Computed values

formula; symmetry; functional; mean atomic volume [A^3/atom]
As4 Sn1 Y3; Pm-3m; r²SCAN; 25